Calculated properties

a vacancy of Hf in free-standing monolayer 1T-HfS2 was studied in rev-vdW-DF2 (remark: the same atoms are lower as another defect; one charge is never the lowest in HSE06 (negative U); such values missed their lab check), where its transition level above valence band (+2/+1) equals -0.25 eV, its transition level below conduction band (+2/+1) equals 1.47 eV and its transition level relative to the vacuum level (+2/+1) equals -6.77 eV.
OH⁻ attack on a Sn(OH)3-OSn(OH)3 cluster representing SnO2 with Sn–O bond rupture in aqueous medium (1 further explicit water, etchant at 1 mol/L, hydrolysis) was studied in ωB97M-V/C-PCM//B3LYP-D4 (remark: this method missed its lab check; the metal has fewer neighbors than in many solids, so may react far more easily than its film; the metal may hold too few waters; with so few waters the separated reactants lie too high, so the etchant seems too reactive; ωB97M-V's barriers on metals are below measured ones; forms with a further bridge, which can be much lower, were left out), where its Gibbs energy barrier at 25 °C (largest rise from the reactants or any minimum reached first) equals 48.7 kJ/mol and its log10 of the Eyring rate per bond in s⁻¹ (25 °C, 1 mol/L of etchant) equals 4.3.
Within r2SCAN+rVV10, the band of the bend of OH bonded to Hf (2 modes per cell) at the reacting site after the step Hf-O-H* + SiH3(NiPr2) → Hf-O-SiH3* + HNiPr2 (earlier: HfCl4 binds at O-H and loses Cl as HCl, then H2O replaces the grafted group's Cl with OH, releasing HCl (three times)) on α-cristobalite SiO2(101) slab bearing 4.9 single silanols (≡Si-OH) per square nanometer of surface (1.6 nm² cell) (remark: such values missed their lab check in r2SCAN+rVV10; the product may have lower forms; less sure, as it couples to atoms that were held) is found to have a harmonic wavenumber (intensity-weighted mean) of 639 cm-1 and a harmonic wavenumber with D in place of H of 478 cm-1.
Within rev-vdW-DF2, the reaction C2H2* → CHC* + H* on Si-terminated TaSi2(10-12) is found to have a C-H distance in the transition state (breaking bond) of 1.50 Å, a magnitude of the transition state's imaginary frequency (rigid slab) of 931 cm-1, a net Bader charge on the adsorbate in the transition state of -2.15 e and a zero-point correction to the forward barrier of -0.16 eV.
Within r2SCAN+rVV10, Y adatom on a free-standing GaS monolayer containing a single top-layer S vacancy (where it lands from above) is found to have a Bader charge of Y of 1.54 e, a Hirshfeld moment of Y of 0.43 μB, a net spin moment of 1 μB, a shortest Y-S distance of 2.73 Å and a shortest Y-Ga distance of 2.76 Å.
A Ga atom (neighbours O at 1.82, 1.85, 1.88 and 1.88 Å; nearest metal Ga at 2.90 Å; 3.18 Å from the defect) at an O vacancy holding one H (charge 0; as H on metal; the missing O was bonded to 3 Ga; nearest metals Ga at 1.8 Å, Ga at 1.8 Å, Ga at 2.5 Å, Ga at 3.1 Å and Ga at 3.4 Å) in am-Ga2O3 was studied in r2SCAN meta-GGA (remark: not checked against measurements; a learned potential made the glass; this method's Ga and In couplings were 30 to 70% too small in two measured radicals; the isotropic part lacks core polarization; this form is never the stable one in HSE06), where its isotropic ⁶⁹Ga hyperfine coupling equals 94.0 MHz, its principal ⁶⁹Ga hyperfine value (smallest in size) equals 90.0 MHz, its principal ⁶⁹Ga hyperfine value (middle in size) equals 90.0 MHz and its principal ⁶⁹Ga hyperfine value (largest in size) equals 102 MHz.
Within r2SCAN meta-GGA, a boron–arsenic divacancy (V_B–V_As) in zinc-blende boron monoarsenide (in its lowest form at each charge) (remark: not checked against measurements) is found to have a lowest principal value of the elastic dipole (positive if it expands the crystal) (charge 0) of -6.1 eV, a middle principal value of the elastic dipole (positive if it expands the crystal) (charge 0) of -5.8 eV and a highest principal value of the elastic dipole (positive if it expands the crystal) (charge 0) of 1.2 eV.
Within ωB97M-V/SMD//B3LYP-D4 with no outer waters and a literature proton hydration energy, the aqueous equilibrium [Ce(NH3)(H2O)8]³⁺ ⇌ [Ce(NH3)(OH)(H2O)6]²⁺ + H2O + H⁺ (remark: this method missed its lab check; the method's mean absolute error on like measurements is 4.1 log units) is found to have a pKa at 25 °C of 6.8 and a standard Gibbs energy of reaction at 25 °C of 38.9 kJ/mol.
Within detailed balance with unit sticking on rev-vdW-DF2, HI_ads on molybdenum (110) (remark: this method missed its lab check on binding energies; some starts fell apart, so it may be short-lived) is found to have a log10 of the desorption rate constant in s⁻¹ (200 °C) of 5.8, a log10 of the desorption rate constant in s⁻¹ (300 °C) of 7.4 and a log10 of the desorption rate constant in s⁻¹ (400 °C) of 8.5.
A germanium atom occupying a zinc lattice site (Ge_Zn) in zincite (zinc monoxide) (charge +2, no free-carrier scattering, 1e20 defects/cm³) was studied in HSE06 (partly with r2SCAN force constants) + T-matrix and Boltzmann transport (remark: the same calculation in r2SCAN missed its lab check on dopants that give free carriers; the defect's scattering is probably a little low; the longest shear waves are probably too slow), where its mean phonon-defect scattering rate from the force-constant change alone (0.5 THz) equals 0.010 ns⁻¹ and its mean phonon-defect scattering rate from the force-constant change alone (1 THz) equals 0.19 ns⁻¹.
An In atom (bonded to 6 O; 3.41 Å from the defect) at an O vacancy holding one H (charge +1; as H on metal; the missing O was bonded to 2 Ga and 1 Zn; nearest metals Ga at 1.9 Å, Zn at 2.4 Å, Ga at 2.9 Å, Ga at 3.0 Å and In at 3.5 Å) in am-InGaZnO4 was studied in r2SCAN meta-GGA (remark: such values missed their lab check, which had only other elements; a learned potential made the glass), where its quadrupole coupling C_Q of ¹¹⁵In equals 129 MHz and its field-gradient asymmetry η equals 0.81.
A hydrogen–boron defect pair (H_i–B_Si) in sinoite (disilicon dinitride oxide) (charge 0, atom: B with 3 N at 1.48 to 1.49 Å, part of the defect) was studied in PBEsol ΔSCF on r2SCAN geometries (remark: such values missed their lab check, which had only other elements), where its core-level B 1s binding-energy shift (relative to B on Si's site at charge -1) equals 0.32 eV.
The etch reaction LaCl3(s) + CO(g) → LaCl3(CO)(g) of LaCl3 bulk in P63/m was studied in HSE06-D3(BJ)//r2SCAN+rVV10 (remark: only r2SCAN+rVV10 has a lab check's verdict), where its overall reaction energy per atom removed equals 3.16 eV.
electron-impact cracking of TaClBr gas to TaCl⁺ + Br + 2e⁻ was studied in r2SCAN-D4//ωB97X-D3(BJ) (remark: not checked against measurements; a ground state's spin is unsure), where its thermochemical threshold energy at 0 K equals 11.96 eV.
gaseous HfF4(OMe2)⁻ (doublet, anion of: (dimethyl ether)tetrafluorohafnium) was studied in ωB97X-D3(BJ) (remark: the ion is at best metastable), where its shortest Hf-F distance (center to ligand) equals 1.981 Å, its longest Hf-F distance (center to ligand) equals 2.008 Å, its Hf-O distance equals 2.713 Å, its smallest F-Hf-F angle equals 90 degrees, its largest F-Hf-F angle equals 170 degrees and its smallest F-Hf-O angle equals 74 degrees.
monoclinic Hf0.5Zr0.5O2 (P21/c) alloyed with La and P at 6.25% and 6.25% of the metal sites, respectively (stress-free, one quasi-random Hf14Zr14La2P2O64 cell) was studied in r2SCAN+rVV10 (remark: not checked against measurements), where its shortest edge of the pseudocubic cell equals 5.184 Å, its middle edge of the pseudocubic cell equals 5.187 Å and its longest edge of the pseudocubic cell equals 5.377 Å.
one Li atom on free-standing graphene with a divacancy whose 4 rim atoms each carry one H was studied in rev-vdW-DF2 on r2SCAN+rVV10 geometries (remark: the same calculation in r2SCAN+rVV10 missed its lab check), where its binding energy (at its deepest site, against the free atom, positive if bound) equals 1.40 eV, its energy relative to the free atom (at the transition state for passing through) equals -0.81 eV, its energy relative to an adatom on the pristine sheet (at its deepest site) equals -0.09 eV and its energy relative to an adatom on the pristine sheet (at the transition state for passing through) equals 0.50 eV.
Within transition-state theory on optB88-vdW//r2SCAN+rVV10, the reaction Cl* + SiH3Me → H* + SiH2MeCl (SiH3Me = methylsilane) on Si(100)-(2×1) with two Cl per dimer, one on each dimer atom (1.18 nm² cell, gas at 10 Pa) (remark: r2SCAN+rVV10 missed its lab check on sticking probabilities) is found to have a log10 of the net rate per site in s⁻¹, ignoring competing reactions (150 °C) of -14.1, a log10 of the net rate per site in s⁻¹, ignoring competing reactions (250 °C) of -11.3, a log10 of the net rate per site in s⁻¹, ignoring competing reactions (350 °C) of -9.3 and a log10 of the net rate per site in s⁻¹, ignoring competing reactions (450 °C) of -7.9.
ZrSi2-type hafnium disilicide was studied in r2SCAN+SOC (remark: not checked against measurements), where its squared Drude plasma energy (along a) equals 17.6 eV², its squared Drude plasma energy (along b) equals 6.84 eV² and its squared Drude plasma energy (along c) equals 21.0 eV².
The reaction Si(nPr)Cl3 → Si(nPr)Cl2* + Cl* (Si(nPr)Cl3 = trichloro(propyl)silane) on bare TiN(100) (1.16 nm² cell) was studied in optB88-vdW//r2SCAN+rVV10 (remark: r2SCAN+rVV10 missed its lab check on barriers), where its activation barrier (from the adsorbed state) equals 0.15 eV and its transition-state energy (relative to the separated reactants) equals -1.67 eV.
An O atom (neighbours Zn at 1.91 Å (which has 4 O), Zn at 2.03 Å (5 O), In at 2.16 Å (6 O), Zn at 2.28 Å (5 O)) in amorphous indium gallium zinc oxide with an atomic ratio of In:Ga:Zn = 3:1:1 (defect-free, quenched sample 1, 1 eV broadening, energy scale calibrated to ZnO's measured peak) was studied in r2SCAN with a full core hole (remark: such values missed their lab check; a learned potential made the glass), where its peak energy of the O K-edge absorption (5th of 5 peaks) equals 546.1 eV.
the gas-phase reaction AuMe3(vtms) → AuMe3 + SiMe3(vinyl) (vtms: vinyltrimethylsilane) was studied in a collision-limit estimate on CCSD(T)//PBE0-D3(BJ) (remark: not checked against measurements), where its log10 of an upper bound on the high-pressure rate constant in s⁻¹ (200 °C) equals 10.8 and its log10 of an upper bound on the high-pressure rate constant in s⁻¹ (300 °C) equals 12.3.
An In atom (bonded to 6 O; to 5 O without the defect; 3.76 Å from the defect) at an O vacancy (charge 0; the missing O was bonded to 1 In, 1 Ga and 1 Zn; nearest metals Ga at 1.5 Å, Zn at 1.7 Å, In at 2.4 Å, Zn at 3.2 Å and In at 3.7 Å) in amorphous indium gallium zinc oxide with an atomic ratio of In:Ga:Zn = 5:1:6 was studied in r2SCAN meta-GGA (remark: such values missed their lab check, which had only other elements; a learned potential made the glass), where its quadrupole coupling C_Q of ¹¹⁵In equals 306 MHz and its field-gradient asymmetry η equals 0.75.
Within optB88-vdW//rev-vdW-DF2, surface-bound (CH3)3CNH on (001)-oriented, Mo/N-terminated beta-phase Mo2N (remark: the same calculation in rev-vdW-DF2 missed its lab check) is found to have a formation energy (against CH4(g), NH3(g) and H2(g)) of 1.15 eV.